formula & space group & case & functional & remark & result & measured \\
\hline
W3TeO12 & Amm2 & - & PET-OMAD-S (machine-learned potential) & - & lowest q = 0 optical phonon frequency ν$_{opt}$ (minus sign if imaginary) -118.4 cm-1 & - \\
AlSc$_4$N$_5$ & Immm, No. 71 & - & r2SCAN meta-GGA & - & incompressibility 220 GPa & - \\
NbZrCN & R3m, No. 160 & +1% biaxial strain in the (0001) plane & DFT (PBEsol) & - & relative change in the (0001) interplanar spacing -0.744 % & - \\
V$_2$Zr$_3$HfN$_6$ & P$\bar{3}$m1, No. 164 & - & DFT (PBEsol) & doubtful & mass per unit volume 8.075 g/cm3; mean nearest-neighbour (NN) spacing 2.190 Å; cell length a 3.033 Å; unit-cell edge length c 16.47 Å; ⟨d⟩ from the V site to its 6 NNs 2.119 Å & - \\
ScAgCs$_2$Cl$_6$ & Fm$\bar{3}$m, No. 225 & - & DFT (PBE) & - & lowest q = 0 optical phonon frequency ν$_{opt}$ (minus sign if imaginary) 35.09 cm-1 & - \\
MgO & Pm-3n & - & HSE06 hybrid DFT & - & theoretical minimum direct energy gap 4.431 eV & MgO (Fm-3m): band gap 7.7 eV (direct, optical) \\
antiperovskite MgCNi$_3$ & - & at 6 GPa & LDA (VWN) & - & average DOS within approximately ±0.2 eV of the Fermi level 0.853 states/eV per atom & - \\
strontium titanium oxide (SrTiO$_3$) & P4mm, No. 99 & - & DFT (PBEsol) & doubtful & m$_e$* 0.55 m₀ & SrTiO3 (phase not stated): electron mass 5.1 m_e (7.5e+19 carriers per cm³, 4.2 K, density-of-states, all ellipsoids, n-type hydrogen-reduced, magnetic susceptibility) \\
NbCl$_2$Br$_2$ & Cm, No. 8 & - & optB88-vdW & doubtful & orientationally averaged effective hole mass (harmonic average) 7.833 m₀ & - \\
Ga$_3$TiN$_4$ & Pm$\bar{3}$m, No. 221 & - & WC & - & average DOS within approximately ±0.2 eV of the Fermi level 0.274 states/eV per atom & - \\
CuCs$_3$F$_5$ & P4/mbm, No. 127 & +3% uniaxial strain along [110], other dimensions held & PBEsol+U & - & largest atomic spin magnetic moment 0.710 μ_B & - \\
Ag$_4$Zn$_3$Sc & Im$\bar{3}$m, No. 229 & - & DFT-LDA & - & density of states at the Fermi level 0.508 states/eV per atom & - \\
Ga$_2$Hg$_2$Mn & Fmmm, No. 69 & -2.4% biaxial strain in the (001) plane & DFT (PBE) & not the ground state & average DOS within approximately ±0.2 eV of the Fermi level 0.476 states/eV per atom; spin polarization near the Fermi level -76.68 %; largest atomic spin magnetic moment 1.443 μ_B & - \\
VCoSi & F-43m & - & DFT (PBE) & - & m$_e$* 0.36 m₀ & - \\
TiSiO4 & Pmc21 & - & DFT (PBE) & doubtful & unit-cell edge length c 5.337 Å; ⟨d⟩ from the Ti site to its 4 NNs 1.814 Å & - \\
Sn$_2$Zn$_3$Pt$_3$ & Pmm2, No. 25 & - & DFT (PBE) & - & E$_{form}$ -0.3 eV atom⁻¹ & - \\